| Formula | Symmetry | System | Theory | Remark | Result |
|---|---|---|---|---|---|
| Li$_{5}$MnPt$_{6}$ | Immm, no. 71 | - | HSE06 hybrid DFT | not the ground state | density of states within about 0.4 eV of the Fermi energy 0.249 states/eV per atom; spin polarization near the Fermi level -2.39 %; largest local magnetic moment (spin contribution) 4.356 Bohr magnetons |
| PdNi$_{4}$Ag | F$\bar{4}$3m, no. 216 | - | RPA@r2SCAN | doubtful: a missing or small moment may come from starting with too little spin, or none | formation energy per atom 0.10 eV atom⁻¹ |
| Co$_{3}$PtCu$_{4}$ | P2/m, no. 10 | +0.8% (001) biaxial strain | EAM (force field) | - | volume per atom 11.7 Å^3/atom |
| In$_{4}$GaSb$_{4}$As | I$\bar{4}$m2, no. 119 | - | r2SCAN meta-GGA | - | frequency of the lowest Γ-point optical mode (negative values denote imaginary frequencies) 35.56 cm^-1 |
| C$_{4}$HN$_{5}$ | P2$_{1}$/c, no. 14 | ε = +1.5% along [100], all other strain components zero | rVV10 | - | hole conductivity effective mass (directional harmonic mean) 5.956 m0 |
| EuRh$_{2}$ | Fd$\bar{3}$m, no. 227 | - | PBEsol+U | - | magnetization M 2.20 μB/atom |
| NiAs-type AlP | P63/mmc | -2.25% biaxial strain in the (11-20) plane | r2SCAN meta-GGA | - | volume per atom 15.5 Å^3/atom |
| Ag$_{3}$AlGa$_{2}$S$_{6}$ | P31c, no. 159 | - | MN15-L | - | median ħω of optical transitions 5.947 eV |